## reduced-density amorphous InGaZnO<sub>4</sub> (ρ = 5.24 g cm⁻³), O atom (bonded to 1 In, 1 Ga and 1 Zn; to 1 In, 1 Ga and 2 Zn without the defect; 3.94 Å from the defect) at an O vacancy holding one H (charge -1; as H on metal; the missing O was bonded to 2 In and 1 Ga; nearest metals Ga at 1.8 Å, In at 2.2 Å, In at 2.5 Å, Ga at 3.2 Å and In at 3.5 Å)
HSE06 on r²SCAN geometries results
remark: such values missed their lab check; a learned potential made the glass; metals trap two of the electrons, and in HSE06 such forms are almost never as stable as charge +1; includes a lasting rearrangement of the glass
¹⁷O quadrupole coupling constant (C_Q): 4.12 MHz